DFT results

According to B2GP-PLYP-D3(BJ)//ωB97X-D3(BJ), the gas-phase dissociative ionization e⁻ + i-C3F7CN → i-C3F7 + CN⁺ + 2 e⁻ (parent molecule: heptafluoroisobutyronitrile) (remark: this method's mean absolute error is over its lab check's limit) has a 0 K thermochemical threshold energy of 18.80 eV.
At the r2SCAN-D4//ωB97X-D3(BJ) level, the gas-phase dissociative electron attachment e⁻ + SiMe(OEt) → Si(OEt) + CH3⁻ (remark: not checked against measurements) shows a 0 K thermochemical threshold energy of 3.04 eV.
According to B2GP-PLYP-D3(BJ)//ωB97X-D3(BJ), the gas-phase ion-pair formation e⁻ + GaMe(NMe2)2 → GaMe(NMe2)⁺ + NMe2⁻ + e⁻ (remark: not checked against measurements) has a 0 K thermochemical threshold energy of 8.82 eV.
According to ωB97M-V//ωB97X-D3(BJ), the gas-phase dissociative electron attachment e⁻ + Nb(O)Me3 → Nb(O)Me2⁻ + CH3 (remark: not checked against measurements; a ground state's spin is unsure) has a 0 K thermochemical threshold energy of 2.05 eV.
According to ωB97M-V//ωB97X-D3(BJ), the gas-phase dissociative electron attachment e⁻ + Ni(CO)2(CNMe) → Ni(CO)2⁻ + CNMe (CNMe: methyl isocyanide) (remark: not checked against measurements; the double hybrid and the other functionals disagree) has a 0 K thermochemical threshold energy of 0.97 eV.
According to CCSD(T)//ωB97X-D3(BJ), the gas-phase dissociative ionization e⁻ + WH2Cl2 → WHCl2 + H⁺ + 2 e⁻ (remark: not checked against measurements) has a 0 K thermochemical threshold energy of 16.47 eV.
At the CCSD(T)//ωB97X-D3(BJ) level, the gas-phase dissociative electron attachment e⁻ + RhOF2 → RhF2 + O⁻ (remark: not checked against measurements; some of this molecule's thresholds have a large triples correction) shows a 0 K thermochemical threshold energy of 1.88 eV.
According to r2SCAN-D4//ωB97X-D3(BJ), the gas-phase dissociative ionization e⁻ + CF3OCH3 → CH3OCF2 + F⁺ + 2 e⁻ (parent molecule: methyl trifluoromethyl ether) has a 0 K thermochemical threshold energy of 22.83 eV.
According to ωB97M-V//ωB97X-D3(BJ), the gas-phase dissociative electron attachment e⁻ + ZrCl(OEt) → Zr(OEt)⁻ + Cl (remark: not checked against measurements; a ground state's spin is unsure) has a 0 K thermochemical threshold energy of 4.75 eV.
According to B2GP-PLYP-D3(BJ)//ωB97X-D3(BJ), the gas-phase ion-pair formation e⁻ + PH(OMe) → PH⁻ + OCH3⁺ (rearranged) + e⁻ (remark: not checked against measurements) has a 0 K thermochemical threshold energy of 9.59 eV.
According to B2GP-PLYP-D3(BJ)//ωB97X-D3(BJ), the gas-phase dissociative ionization e⁻ + HfCl3(OCH2CF3) → HfCl2(OCH2CF3)⁺ (rearranged) + Cl + 2 e⁻ (remark: not checked against measurements) has a 0 K thermochemical threshold energy of 11.97 eV.
According to PBE0-D3(BJ)//ωB97X-D3(BJ), the gas-phase dissociative electron attachment e⁻ + Ni(CO)3(PMe3) → Ni(CO)3⁻ + PMe3 (remark: not checked against measurements; the double hybrid and the other functionals disagree) has a 0 K thermochemical threshold energy of 0.26 eV.
According to PBE0-D3(BJ)//ωB97X-D3(BJ), gas-phase negative ion formation via e⁻ + AlH(OH)₂ → Al(OH)₂ + H⁻ (remark: not checked against measurements) has a 0 K thermochemical threshold energy of 2.86 eV.
According to ωB97M-V//ωB97X-D3(BJ), the gas-phase dissociative ionization e⁻ + CoCp(CO) → Co(CO) + Cp⁺ + 2 e⁻ (remark: not checked against measurements; unsure, as CCSD(T) disagrees; spin-contaminated) has a 0 K thermochemical threshold energy of 12.14 eV.
At the r2SCAN-D4//ωB97X-D3(BJ) level, the electron-impact fragmentation of GeF₂Br₂ gas into the cation GeFBr₂⁺ and the atomic anion F⁻ (remark: not checked against measurements) shows a 0 K thermochemical threshold energy of 10.32 eV.
According to ωB97M-V//ωB97X-D3(BJ), the gas-phase dissociative ionization e⁻ + BMe2(SMe) → BMe(SMe) + CH3⁺ + 2 e⁻ (remark: not checked against measurements) has a 0 K thermochemical threshold energy of 14.13 eV.
At the r2SCAN-D4//ωB97X-D3(BJ) level, the gas-phase dissociative ionization e⁻ + n-C5H12 → CH3CH2CHCH2CH3 + H⁺ + 2 e⁻ (parent molecule: pentane) shows a 0 K thermochemical threshold energy of 17.52 eV.
According to r2SCAN-D4//ωB97X-D3(BJ), the gas-phase electron-impact dissociative ionization TiCl₂Br₂ + e⁻ → Cl⁺ + TiClBr₂ + 2e⁻ (remark: not checked against measurements) has a 0 K thermochemical threshold energy of 17.19 eV.
According to r2SCAN-D4//ωB97X-D3(BJ), the gas-phase dissociative electron attachment e⁻ + SbFBr → SbBr + F⁻ (remark: not checked against measurements) has a 0 K thermochemical threshold energy of 1.06 eV.
At the B2GP-PLYP-D3(BJ)//ωB97X-D3(BJ) level, the gas-phase ion-pair formation e⁻ + MnMe(CO)4 → MnMe(CO)3⁻ + CO⁺ + e⁻ (remark: not checked against measurements; the double hybrid and the other functionals disagree; spin-contaminated) shows a 0 K thermochemical threshold energy of 15.03 eV.
At the PBE0-D3(BJ)//ωB97X-D3(BJ) level, the gas-phase dissociative electron attachment e⁻ + Zr(OMe)4(NH3) → Zr(OMe)4⁻ + NH3 (remark: not checked against measurements) shows a 0 K thermochemical threshold energy of 0.99 eV.
At the r2SCAN-D4//ωB97X-D3(BJ) level, the electron-impact fragmentation of IrClBr₃ gas into the cation IrBr₃⁺ and the atomic anion Cl⁻ (remark: not checked against measurements; a ground state's spin is unsure) shows a 0 K thermochemical threshold energy of 7.70 eV.
At the B2GP-PLYP-D3(BJ)//ωB97X-D3(BJ) level, the gas-phase dissociative electron attachment e⁻ + Se(NMe2)(OH) → Se(OH) + NMe2⁻ (remark: not checked against measurements) shows a 0 K thermochemical threshold energy of 1.79 eV.
At the r2SCAN-D4//ωB97X-D3(BJ) level, the gas-phase dissociative ionization e⁻ + EtC≡CEt → CH3CH2CC + C2H5⁺ + 2 e⁻ (parent molecule: 3-hexyne) shows a 0 K thermochemical threshold energy of 13.30 eV.
According to r2SCAN-D4//ωB97X-D3(BJ), the gas-phase dissociative ionization e⁻ + InCpMe2 → InCpMe + CH3⁺ + 2 e⁻ (remark: not checked against measurements) has a 0 K thermochemical threshold energy of 12.37 eV.
According to PBE0-D3(BJ)//ωB97X-D3(BJ), the gas-phase dissociative electron attachment e⁻ + MoO2MeCl → Mo(O)MeCl⁻ + O (remark: not checked against measurements) has a 0 K thermochemical threshold energy of 4.79 eV.
At the r2SCAN-D4//ωB97X-D3(BJ) level, the gas-phase dissociative ionization e⁻ + SnF3I → SnF2I⁺ + F + 2 e⁻ (remark: not checked against measurements) shows a 0 K thermochemical threshold energy of 13.49 eV.
According to CCSD(T)//ωB97X-D3(BJ), gas-phase Bi(OH)₂⁺ production via e⁻ + Bi(OH)₃ → Bi(OH)₂⁺ + OH + 2e⁻ (remark: not checked against measurements) has a 0 K thermochemical threshold energy of 10.88 eV.
At the B2GP-PLYP-D3(BJ)//ωB97X-D3(BJ) level, the gas-phase dissociative ionization e⁻ + SiMe2(OiPr) → SiMe2 + OiPr⁺ (rearranged) + 2 e⁻ (remark: not checked against measurements) shows a 0 K thermochemical threshold energy of 9.51 eV.
According to B2GP-PLYP-D3(BJ)//ωB97X-D3(BJ), the gas-phase electron–InHBr collision process yielding the InH⁺ fragment ion, a neutral Br atom and 2 free electrons (remark: not checked against measurements) has a 0 K thermochemical threshold energy of 10.14 eV.
According to ωB97M-V//ωB97X-D3(BJ), the gas-phase ion-pair formation e⁻ + SiH2FI → SiH2F⁺ + I⁻ + e⁻ (remark: not checked against measurements) has a 0 K thermochemical threshold energy of 8.30 eV.
At the r2SCAN-D4//ωB97X-D3(BJ) level, the gas-phase ion-pair formation e⁻ + BH2(OMe) → BH(OMe)⁺ + H⁻ + e⁻ (remark: not checked against measurements) shows a 0 K thermochemical threshold energy of 10.08 eV.